Simulation summary

## Sc2TiN3 (Cmmm)
r2SCAN+SOC results
E_f: -2.1 eV per atom

## diyttrium tricarbide (I-43d, cubic), -2% strain applied along the [110] axis
DFT (PBEsol) results
density of electronic states g(E) within roughly 0.4 eV on either side of the Fermi level: 0.328 states/eV per atom
strain-induced change in total energy: 2.037 meV atom⁻¹
applied uniaxial stress (σ > 0 for tension): -2.725 GPa

## Mg2CdY3Cu3 (Amm2, orthorhombic), -2.25% biaxial strain parallel to (001)
HSE06 hybrid DFT results
density of electronic states g(E) within roughly 0.2 eV on either side of the Fermi level: 0.630 states/eV per atom
strain-induced change in total energy: 7.158 meV atom⁻¹
average in-plane stress (tensile positive): -2.308 GPa

## Mg2Sn5S5Se2 (R3m, rhombohedral)
r2SCAN meta-GGA results
ρ_calc: 4.865 g/cm^3
average nearest-neighbor distance: 2.832 angstrom
unit-cell parameter a: 4.022 angstrom
lattice parameter c: 70.18 angstrom
average Sn-site bond length (6 nearest neighbors): 2.910 angstrom

## C2H5N3O3 (Cc)
SevenNet-l3i5+D3(BJ) (machine-learned potential) results
E_f: -0.5 eV per atom

## C6N6O3 (P21, monoclinic), external pressure of 4 GPa
r2SCAN+D4 results
mean atomic volume: 11 Å³ per atom

## ZrV2SiC4 (P3m1), on the lattice of ZrMo2SiC4
MS2 results
total magnetic moment per atom: 0.2 μ_B/atom

## Pu4LuCo3 (I4/mcm)
DFT (PBEsol) results
remark: doubtful
E_f: -0.1 eV per atom